First-principles data

We ran PBEsol ΔSCF on r2SCAN+rVV10 geometries on a surface W atom (bonded to O and 10 W, and to N of the adsorbate; 1.1 Å below the adsorbate-free surface's top heavy atom) beside the adsorbed product of the step NH3 → NH2* + H* (NH3 dissociates at a bond to H) on W(110)-(2×1)-O (θ = 1/2, 3-fold hollow sites) (at a coverage of 0.88/nm²) (remark: its lab check passed, but had no case like this; the product may have lower forms) and found that its W 4f7/2 core-level binding energy relative to EF (calibrated against one experimental peak) is 31.66 eV and its W 4f7/2 relative binding energy (substrate line set to zero) is 0.27 eV.